Calculated properties

* CH2NH2 adsorbed on Si-terminated NbSi2(10-12): rev-vdW-DF2 net adsorbate charge (Bader partitioning of the electron density) -0.62 e, adsorbate-induced work function change, one adsorbate per 1.53 nm² -0.47 eV, maximum harmonic vibrational wavenumber of the adsorbate 3375 cm-1
* atomic Si adsorbed on Si-terminated PtSi(011) (axes b < a < c): rev-vdW-DF2 net adsorbate charge (Bader partitioning of the electron density) 0.37 e, adsorbate-induced work function change, one adsorbate per 1.58 nm² -0.11 eV, maximum harmonic vibrational wavenumber of the adsorbate 273 cm-1
* Ti(OiPr)4 adsorbed on hydroxylated monoclinic HfO2(-111), with 2.3 terminal OH and 2.3 bridging OH per nm², not dissociated, surface concentration 0.57E14 cm-2: r²SCAN+rVV10 Bader net charge on the adsorbed molecule or its fragments 0.00 e, vacuum level shift upon adsorption -0.66 eV
* SiBr₄ adsorbate on the clean (111) surface of iridium, not dissociated, surface concentration 0.98E14 cm-2: r²SCAN+rVV10 (remark: at best metastable, as a reacted form is lower in r2SCAN+rVV10) Bader net charge on the adsorbed molecule or its fragments -0.02 e, adsorbate-induced work function change -0.24 eV
* H adatom on Ru(0001) precovered with 3.9 O atoms per nm², 1.02 nm² of surface per periodic cell: rev-vdW-DF2 net adsorbate charge (Bader partitioning of the electron density) -0.21 e, change in work function due to adsorption 0.03 eV, maximum harmonic vibrational wavenumber of the adsorbate 1125 cm-1
* BOCH(CH₂N(CH₃)₂)(CH₃)(ads) on Ni(111): rev-vdW-DF2 net adsorbate charge (Bader partitioning of the electron density) 0.15 e, adsorbate-induced work function change, one adsorbate per 0.85 nm² -1.44 eV, maximum harmonic vibrational wavenumber of the adsorbate 3028 cm-1
* PF₂/Mo(110) adsorption system: rev-vdW-DF2 net adsorbate charge (Bader partitioning of the electron density) -0.70 e, adsorbate-induced work function change, one adsorbate per 1.12 nm² 0.46 eV, maximum harmonic vibrational wavenumber of the adsorbate 719 cm-1
* c-CH₂CH₂CHCHCH/Rh(211): rev-vdW-DF2 net adsorbate charge (Bader partitioning of the electron density) -0.05 e, adsorbate-induced work function change, one adsorbate per 1.07 nm² -0.71 eV, maximum harmonic vibrational wavenumber of the adsorbate 3094 cm-1
* C2 on the Si-terminated (111) surface of C54-phase TiSi₂: rev-vdW-DF2 net adsorbate charge (Bader partitioning of the electron density) -2.55 e, adsorbate-induced work function change, one adsorbate per 1.36 nm² 0.02 eV, maximum harmonic vibrational wavenumber of the adsorbate 1085 cm-1
* CH₄ at the θ-TaN(0001) surface, fully NH-terminated on the next N sites, not dissociated, surface concentration 1.12E14 cm-2: r²SCAN+rVV10 (remark: an idealized termination) Bader net charge on the adsorbed molecule or its fragments 0.00 e, adsorbate-induced work function change -0.02 eV
* OSiO adsorbed on Al/Sc-terminated Al3Sc(111): rev-vdW-DF2 net adsorbate charge (Bader partitioning of the electron density) -2.37 e, adsorbate-induced work function change, one adsorbate per 1.16 nm² -0.03 eV, maximum harmonic vibrational wavenumber of the adsorbate 567 cm-1
* AlHF adsorbed on Al-terminated RuAl(100): rev-vdW-DF2 net adsorbate charge (Bader partitioning of the electron density) -1.01 e, adsorbate-induced work function change, one adsorbate per 1.07 nm² 0.56 eV, maximum harmonic vibrational wavenumber of the adsorbate 1251 cm-1
* CH₃O adsorbed on θ-CuAl₂(001) with Al termination: rev-vdW-DF2 net adsorbate charge (Bader partitioning of the electron density) -0.97 e, adsorbate-induced work function change, one adsorbate per 1.46 nm² -0.36 eV, maximum harmonic vibrational wavenumber of the adsorbate 3024 cm-1
* O₂ adsorbate on a clean TiN(100) substrate, not dissociated, surface concentration 0.86E14 cm-2: r²SCAN+rVV10 Bader net charge on the adsorbed molecule or its fragments -1.11 e, adsorbate-induced work function change 0.81 eV, absolute Hirshfeld spin moment of the adsorbate 0.00 μB
* N₂O on clean amorphous InGaZnO₄, not dissociated, surface concentration 0.86E14 cm-2: r²SCAN+rVV10 (remark: one small patch, and a learned potential made the glass) Bader net charge on the adsorbed molecule or its fragments 0.03 e, vacuum level shift upon adsorption -0.52 eV
* SiCl4 adsorbed on amorphous SiO2 with 4.1 OH per nm², coverage 0.69 per nm², intact: r²SCAN+rVV10 (remark: one small patch, and a learned potential made the glass; the surface is metastable, as it has a lower form) Bader net charge on the adsorbed molecule or its fragments 0.03 e, vacuum level shift upon adsorption -0.04 eV
* Co(cyclo[CCHCHCHCH])(CO)2 adsorbed on Si-terminated CoSi2(111): rev-vdW-DF2 (remark: some starts fell apart, so it may be short-lived) net adsorbate charge (Bader partitioning of the electron density) -1.15 e, adsorbate-induced work function change, one adsorbate per 1.49 nm² -0.52 eV, maximum harmonic vibrational wavenumber of the adsorbate 3150 cm-1
* Mo(NH₃)Br₃* on the Mo/N-terminated β-Mo₂N(001) surface: rev-vdW-DF2 (remark: some starts fell apart, so it may be short-lived) net adsorbate charge (Bader partitioning of the electron density) -0.63 e, adsorbate-induced work function change, one adsorbate per 1.08 nm² -0.30 eV, maximum harmonic vibrational wavenumber of the adsorbate 3395 cm-1
* Hf(CH3)Cp adsorbed on Si-terminated HfSi(210) (axes b < c < a): rev-vdW-DF2 net adsorbate charge (Bader partitioning of the electron density) 0.27 e, adsorbate-induced work function change, one adsorbate per 1.07 nm² -0.72 eV, maximum harmonic vibrational wavenumber of the adsorbate 3147 cm-1
* GeCl₄/Si(100)-(2×1) with OH and H on opposite ends of each dimer and every OH on the same side of the row, not dissociated, surface concentration 0.85E14 cm-2: r²SCAN+rVV10 (remark: the clean slab may have lower forms; at best metastable, as a reacted form is lower in r2SCAN+rVV10) Bader net charge on the adsorbed molecule or its fragments 0.01 e, vacuum level shift upon adsorption -0.01 eV
* C2/Co(0001) adsorption system: rev-vdW-DF2 net adsorbate charge (Bader partitioning of the electron density) -1.03 e, adsorbate-induced work function change, one adsorbate per 0.85 nm² 0.22 eV, maximum harmonic vibrational wavenumber of the adsorbate 1378 cm-1
* CF₃COOH on hydroxylated anatase TiO₂(001) with 4.7 terminal OH per nm², not dissociated, surface concentration 0.78E14 cm-2: r²SCAN+rVV10 (remark: the real surface's reconstruction is left out) Bader net charge on the adsorbed molecule or its fragments -0.03 e, vacuum level shift upon adsorption 0.26 eV
* NH2 adsorbed on bare W(110), coverage 0.88 per nm², intact: r²SCAN+rVV10 (remark: at best metastable, as a reacted form is lower in r2SCAN+rVV10) Bader net charge on the adsorbed molecule or its fragments -0.53 e, adsorbate-induced work function change -0.39 eV, absolute Hirshfeld spin moment of the adsorbate 0.00 μB
* CH2CH(O)CH2NC adsorbed on Ni-terminated δ-Ni2Si(100) (axes b < a < c): rev-vdW-DF2 net adsorbate charge (Bader partitioning of the electron density) -1.11 e, adsorbate-induced work function change, one adsorbate per 1.05 nm² -0.63 eV, maximum harmonic vibrational wavenumber of the adsorbate 2989 cm-1